Calculated properties

[PET-OMAD-S (machine-learned potential)] orthorhombic Pt2AlGe (Pmc21) (remark: doubtful: the cell and its end members may not have kept one structure): enthalpy of mixing ΔH_mix from the Pnma end members PtGe and PtAl = -16.83 meV per atom